First-principles data

crystal; space group; system; theory; remark; result
4H-CSi; -; chlorine–oxygen defect pair (Cl_C–O_i), 4H polytype, charge 0, spin 1/2, on the quasi-cubic site of C, about Cs symmetry, nucleus: Si with 4 C at 1.87 to 1.89 Å, 4.83 Å from the atom with the most spin, mean of 2 alike; DD-PBE0 on HSE06 geometries; the isotropic part lacks core polarization; "²⁹Si Fermi contact term -27.4 MHz; b(²⁹Si) (A∥ = a + 2b) -1.42 MHz"
otherwise H-terminated GaN(0001) with one Si atom substituted at the nearest equivalent top-layer site not bonded to the reaction site; -; reaction NH2* + H* → NH3(g) (recombinative desorption) at two neighbouring top atoms (Ga-NH2 and Ga-H), H-covered to 0.75 monolayer, 1.05 nm² periodic surface cell; transition-state theory on HSE06-D3(BJ)//r2SCAN+rVV10; "r2SCAN+rVV10 missed its lab check on barriers; a higher saddle may lie on the way; the products lie above the transition state; the surface rearranged as it relaxed"; "log10[k(700 °C)/s⁻¹] 4.5; log10[k(900 °C)/s⁻¹] 6.2; log10[k(1100 °C)/s⁻¹] 7.3"
the reaction MoO2NCl* → MoO2Cl* + N* on Mo/N-terminated β-Mo2N(001); -; -; harmonic transition-state theory on rev-vdW-DF2; this method missed its lab check on barriers; "decadic logarithm of the forward rate coefficient in s⁻¹ at 200 °C 4.0; decadic logarithm of the forward rate coefficient in s⁻¹ at 300 °C 5.6; decadic logarithm of the forward rate coefficient in s⁻¹ at 400 °C 6.8; log10 of the reverse rate coefficient in s⁻¹ per surface site at 300 °C, for unit coverages of the reacting species 2.1"
Nb; No. 229; niobium-vacancy-assisted migration of niobium-site aluminum, path: the lowest for long-range travel; RPBE; "a rival form or path lies close; an unconfirmed saddle; the same calculation in PBEsol missed its lab check"; "volume of migration, defined as +∂Em/∂p 1.8 Å^3; minimum ∂Em/∂ε_biax over orientations, (110) plane, tensile strain positive -51 meV/%; dE_m/dε for in-plane biaxial strain, (110) plane (ε > 0 in tension, max. over orientations) 33 meV/%; strain derivative of the migration barrier for uniaxial stress along [100] (tensile strain positive) -5 meV/%"
aqueous HSO3⁻; -; "singlet, protonated at O; ligand, in any protonation state: sulfite"; ωB97M-V/SMD//B3LYP-D4 with no outer waters; -; "highest occupied molecular orbital (HOMO) energy -8.952 eV; LUMO energy level (E_LUMO, potentially a diffuse state) 1.241 eV; Gibbs energy of solvation in a continuum solvent -289.7 kJ mol⁻¹; dipole moment about the center of mass 4.42 D"
polar orthorhombic (Pca21) Hf0.5Zr0.5O2; -; (111) film at 0% biaxial strain, one quasi-random Hf16Zr16O64 cell; r2SCAN+rVV10; -; "volume per cation site 33.50 Å^3; mean polar shift of the anions from ideal fluorite positions 0.288 Å; mean biaxial stress (tension positive) 0.1 GPa"
reaction Ru(cymene)* → Ru(cyclo[C(CH(CH2)(CH3))CHCHC(CH3)CHCH])* + H* on Ru(10-15); -; cymene: p-cymene; optB88-vdW//rev-vdW-DF2; this method puts whole depositions too far uphill; ΔrE for separately adsorbed species -0.36 eV
trimethylsilylated α-cristobalite SiO2(101) (2.4 OSiMe3/nm², 2.4 OH/nm²); -; B atom (bonded to 3 Cl, and to O of the surface) of intact adsorbed BCl3, coverage = 0.61/nm2; PBEsol ΔSCF on r2SCAN+rVV10 geometries; "not checked against measurements; one of several forms of this termination; at best metastable, as a reacted form is lower"; ΔEB(B 1s) relative to B bound to 3 Cl in BCl3(g) -1.66 eV
MgCp2 adsorbed on bare NiSi(010), in the setting Pnma, whose b is the shortest axis; -; coverage 0.89 per nm², reacted: split into MgC5H5 (on Ni) and C5H5 (on Ni and Si), 5 Mg-C bonds opened; rev-vdW-DF2; "not checked against measurements; the thin slab distorts; the surface is metastable, as it has a lower form; other products may be lower"; ΔE_ads, reactive, from the gas phase (exothermic < 0) -2.09 eV
gaseous InBr2(py); -; name: dibromo(pyridine)indium; ωB97M-V//ωB97X-D3(BJ); not checked against measurements; adiabatic ionization potential 6.30 eV
a-InGaZnO (In:Ga:Zn = 10:1:1); -; "O atom (neighbours In at 2.05 Å (which has 3 O), In at 2.08 Å (6 O), In at 2.15 Å (5 O); 4.97 Å from the defect) at an O vacancy holding one H (charge 0; as H on metal; the missing O was bonded to 3 In; nearest metals In at 2.1 Å, In at 2.1 Å, In at 3.1 Å, In at 3.7 Å and Ga at 3.7 Å)"; LAK on r2SCAN geometries; "not checked against measurements; a learned potential made the glass; it may ionize in a larger cell; this form is never the stable one in HSE06"; "¹⁷O isotropic hyperfine coupling constant -62.7 MHz; ¹⁷O hyperfine tensor eigenvalue closest to zero -55.2 MHz; principal ¹⁷O HFCC (middle in magnitude) -55.7 MHz; largest-magnitude ¹⁷O A-tensor principal component -77.2 MHz"
gas-phase reaction MoHCl3(NCMe)2 → MoCl2(NCMe)2 + HCl; -; NCMe: acetonitrile; ωB97M-V//PBE0-D3(BJ); not checked against measurements; "reaction enthalpy at 298 K 81.3 kJ mol⁻¹; Gibbs energy change on reaction at 298 K and 1 bar 33 kJ mol⁻¹; Gibbs energy change on reaction at 500 K and 1 bar -1 kJ mol⁻¹; Gibbs energy change on reaction at 700 K and 1 bar -33 kJ mol⁻¹"
gaseous SnF(dmamp); -; name: (1-dimethylamino-2-methyl-2-propoxo)fluorotin; ωB97M-V//ωB97X-D3(BJ); -; cation relaxation energy (E_relaxed − E_neutral geometry) -0.47 eV
amorphous InGaZnO4 with 6.9 OH groups/nm²; -; "Ga atom (in CH3Ga; bonded to C, and to 3 O of the surface) of the adsorbed product of the step O-H* + O-GaMe2* → (O)2GaMe* + CH4 (earlier: GaMe3 binds at O-H and loses Me as CH4), coverage = 0.86/nm2"; r2SCAN+rVV10; "one small patch, and a learned potential made the glass; the surface is metastable, as it has a lower form; the product may have lower forms"; "bonded Ga–C distance 1.93 Å; length of the shortest bond from gallium to surface oxygen 1.84 Å; maximum Ga–O bond distance to the substrate 2.06 Å; height h above the top non-H atom of the adsorbate-free slab 0.8 Å"
otherwise hydrogen-saturated 2×1 silicon (001) surface; -; band of the umbrella of GeH3 bonded to Ge (2 modes per cell) at the reacting site after the step Ge2H6(g) → GeH3* + GeH3* (at neighbouring atoms of two dimers in one row (bare Ge and bare Ge)), 2.4 nm² supercell; PBEsol; the product may have lower forms; harmonic freq. (intensity-weighted avg.) 740 cm^-1
periclase (MgO); -; nitrogen interstitial (N_i), charge state -1; HSE06; -; "distance between N and its 4th closest Mg neighbour 2.20 Å; k_stretch(N–Mg) for the 4th nearest Mg 0.9 eV/Å²"
regular Hf-O bond near the interface of monoclinic HfO2(001) on amorphous SiO2; -; 0.3 Å into the monoclinic HfO2 from interface 1, total charge 0, reaction: Hf-O + H2O → Hf-OH + H-O; r2SCAN + transition-state theory with a kT/h prefactor; "one path at one site in one model; not checked against measurements"; "order of magnitude, log10(k/s⁻¹), of the forward rate with zero-point vibrational energy correction at 125 °C -3.8; order of magnitude, log10(k/s⁻¹), of the forward rate with zero-point vibrational energy correction at 400 °C 3.2; log10 k_−1 (k_−1 in s⁻¹, reverse step, ZPE-corrected) at 125 °C 3.5; log10 k_−1 (k_−1 in s⁻¹, reverse step, ZPE-corrected) at 400 °C 7.6"
β-Si3N4(0001) terminated with 6.0 Cl/nm² and 6.0 NH/nm²; -; reaction aniline → NHPh* + H* (by N-H scission, opening one of the surface's Si-N bonds), 1.50 nm² surface unit cell; r2SCAN+rVV10; -; "qB(reacting Si, TS) from Bader charge analysis 3.17 e; qB(reacting H, TS) from Bader charge analysis 0.50 e"
reaction TiCpCl3* → Ti(cyclo[CCHCHCHCH])Cl3* + H* on Al-terminated γ-TiAl(110); -; -; rev-vdW-DF2; this method puts whole depositions too far uphill; ΔrE for separately adsorbed species -0.82 eV
dipolar dissociation (DD) channel e⁻ + B(NCO)3 → [NCO]⁻ + [B(NCO)2]⁺ + e⁻ (gas phase); -; -; ωB97M-V//ωB97X-D3(BJ); not checked against measurements; reaction threshold energy from thermochemistry at 0 K 8.69 eV
surface reaction SiCl3N(CH3)2* → SiCl2N(CH3)2* + Cl* on the Si-terminated PtSi(011) surface (axes b < a < c); -; -; harmonic transition-state theory on rev-vdW-DF2; this method missed its lab check on barriers; "decadic logarithm of the forward rate coefficient in s⁻¹ at 200 °C 6.8; decadic logarithm of the forward rate coefficient in s⁻¹ at 300 °C 7.8; decadic logarithm of the forward rate coefficient in s⁻¹ at 400 °C 8.6; log10 of the reverse rate coefficient in s⁻¹ per surface site at 300 °C, for unit coverages of the reacting species -5.2; common logarithm of the reaction probability per molecule striking the surface from the gas at 300 °C -3.6"
bare Mo(110); -; "tricarbonyl(cycloheptatriene)molybdenum adsorbed on a full inhibitor layer of bis(dimethylamino)dimethylsilane (bound by SiMe2(NMe2)2 → SiC6H17N2* + ½ H2; 2.0 per nm²), less one molecule per cell,, 1.54 nm² cell"; r2SCAN+rVV10; "not checked against measurements; the adsorbed molecule has taken so much charge that it has all but reacted"; non-dissociative adsorption energy (negative if bound) -5.84 eV
interstitial H at the metastable form of the coincidence interface of Si-terminated NiSi2(111) with O-terminated α-quartz SiO2(0001); -; Γ = 1/0.88 atoms/nm², 7:4 interface supercell, twisted by 19.1°, SiO2 lattice strained 2.4% and 2.4%; r2SCAN; "not checked against measurements; an idealized interface, with no sites tried inside the SiO2; the partner has distorted; the clean interface may be only metastable"; segregation energy for the energetically preferred site, interstitial solute in bulk NiSi2 as reference (negative = stable segregation) -2.04 eV
gaseous Ru(C4H6)(CO)2; -; name: (butadiene)dicarbonylruthenium; ωB97M-V//ωB97X-D3(BJ); -; "Ru 4d contribution to the orbital from which the electron is removed in vertical ionisation 62 %; C 2p contribution to the orbital from which the electron is removed in vertical ionisation 24 %; O 2p contribution to the orbital from which the electron is removed in vertical ionisation 7 %; root-mean-square radius of the orbital emptied on vertical ionisation 1.7 Å"
the reaction SiHF2* → SiF2* + H* on Co/Si-terminated CoSi2(110); -; -; r2SCAN+rVV10//rev-vdW-DF2; not checked against measurements; ΔrE for separately adsorbed species 0.02 eV
shorted VN/KNbO3/VN ferroelectric capacitor (tetragonal P4mm film, all layers (001)-oriented); -; 17 cation planes thick, ending in NbO2, rock-salt VN strained to fit the film, abrupt single-domain model, planes counted from the interface that the polarization points away from; r2SCAN+rVV10; not checked against measurements; "local cation–anion polar displacement normal to the interface at cation plane 1 0.26 Å; local cation–anion polar displacement normal to the interface at cation plane 2 0.15 Å; local cation–anion polar displacement normal to the interface at cation plane 3 0.20 Å; local cation–anion polar displacement normal to the interface at cation plane 4 0.12 Å; local cation–anion polar displacement normal to the interface at cation plane 5 0.18 Å; local cation–anion polar displacement normal to the interface at cation plane 6 0.11 Å"
amorphous In-Ga-Zn oxide (In:Ga:Zn = 2:1:1); -; "O atom (bonded to 2 In and 2 Zn; 2.84 Å from the defect) at interstitial H (charge -1; as H on metal; nearest metals Zn at 1.7 Å, In at 1.9 Å, In at 2.6 Å, Zn at 2.7 Å and In at 3.0 Å)"; HSE06 on r2SCAN geometries; "such values missed their lab check; a learned potential made the glass; usually not the lowest form at this charge"; ¹⁷O quadrupole coupling constant (C_Q) -2.77 MHz
Cu2O(100) with 5.6 bridging OH per nm² (a model of copper's native oxide); -; reaction O-H* + TiCl4 → O-TiCl3* + HCl, 1.43 nm² cell; optB88-vdW//r2SCAN+rVV10; "r2SCAN+rVV10 missed its lab check on barriers; includes a rearrangement of the surface"; barrier height measured from the adsorbed state 0.50 eV
thermal ALD of NbSi2 on Si-terminated NbSi2(10-12) from NbI5, then SiH2I2; -; doses: 10 Pa for 2 s then 100 Pa for 10 s, with 5 s purges; a mean-field microkinetic model on optB88-vdW//rev-vdW-DF2 (worse than guessing on published processes); "this model missed its lab check; saturation is unsure, as dense layers rebuild the surface; a dose's limit may be the assumed depth at some temperatures"; minimum temperature of the ALD window, scanned from 50 to 400 °C 100 °C
dissociative electron ionisation of an isolated GeI molecule (products: Ge, I⁺, 2 e⁻); -; -; ωB97M-V//ωB97X-D3(BJ); "not checked against measurements; an atom's spin-orbit lowering may be too small"; reaction threshold energy from thermochemistry at 0 K 13.10 eV
amorphous Al2O3 with 7.2 OH/nm²; -; "reaction [C4H9O3P]H* + Mo(NtBu)2(NMe2)2 → [C4H9O3P]Mo(NtBu)2(NMe2)* + HNMe2 (Mo(NtBu)2(NMe2)2 = bis(tert-butylimido)bis(dimethylamido)molybdenum) at a full inhibitor layer of butylphosphonic acid (bound by BuPO3H2 + OH* → PC4H10O3* + H2O; 5.4 per nm²), lateral cell area 1.11 nm², under 10 Pa of gas"; transition-state theory on rev-vdW-DF2//r2SCAN+rVV10; "not checked against measurements; a chelated product may be lower; one patch of a glass that a learned potential made; the reference layer relaxed to a lower form; the slab has a lower form; with estimated vibrations"; "log10 kr (reverse reaction, kr in s⁻¹) at 250 °C 10.9; Arrhenius desorption energy E_des of the gaseous product, T = 250 °C 0.14 eV; lg(k_des/s⁻¹) for gaseous product desorption, T = 250 °C 12.2"
bare GaAs(110) surface; -; "reaction SiH4(g) → SiH3* + H* (dissociative adsorption; SiH3 goes to the As atom and H to the Ga atom) at two bonded surface atoms (bare Ga and bare As), surface cell area 1.35 nm²"; transition-state theory on HSE06-D3(BJ)//r2SCAN+rVV10; "r2SCAN+rVV10 missed its lab check on barriers; a lower path may exist"; "log10 of the reaction rate per free site in s⁻¹ from the gas at 1 Torr and 400 °C -2.6; log10 of the reaction rate per free site in s⁻¹ from the gas at 1 Torr and 550 °C -1.5; log10 of the reaction rate per free site in s⁻¹ from the gas at 1 Torr and 700 °C -0.7; log10 of the rate constant in s⁻¹ from the adsorbed state at 400 °C 3.4; log10 of the rate constant in s⁻¹ from the adsorbed state at 550 °C 5.0; log10 of the rate constant in s⁻¹ from the adsorbed state at 700 °C 6.1"